Simulation summary

## amorphous In-Ga-Zn oxide (In:Ga:Zn = 1:4:1), Ga atom (bonded to 4 O; 3.82 Å from the defect) at an O vacancy (charge 0; the missing O was bonded to 1 In, 1 Ga and 1 Zn; nearest metals Ga at 1.5 Å, In at 1.8 Å, Zn at 2.5 Å, Ga at 3.3 Å and Ga at 3.5 Å)
HSE06 on r2SCAN geometries results
remark: such values missed their lab check; a learned potential made the glass
NQCC C_Q for Ga-71: 24.3 MHz

## amorphous In-Ga-O with In:Ga = 1:5, Ga atom (bonded to 4 O; 3.83 Å from the defect) at an O vacancy holding one H (charge +1; as H on metal; the missing O was bonded to 3 Ga; nearest metals Ga at 2.0 Å, Ga at 2.1 Å, Ga at 2.2 Å, In at 3.5 Å and In at 3.7 Å)
DFT-r2SCAN results
remark: such values missed their lab check; a learned potential made the glass; the sign means little, as η is near 1
NQCC C_Q for Ga-71: 15.5 MHz
quadrupole asymmetry parameter η: 0.93

## amorphous Ga-Zn-O with Ga:Zn = 5:1, Ga atom (bonded to 4 O; 2.45 Å from the defect) at interstitial H (charge -1; as H on metal; nearest metals Ga at 1.5 Å, Ga at 2.5 Å, Ga at 2.8 Å, Ga at 2.9 Å and Ga at 2.9 Å)
LAK on r2SCAN geometries results
remark: such values missed their lab check; a learned potential made the glass; usually not the lowest form at this charge; includes a lasting rearrangement of the glass
NQCC C_Q for Ga-71: -20.7 MHz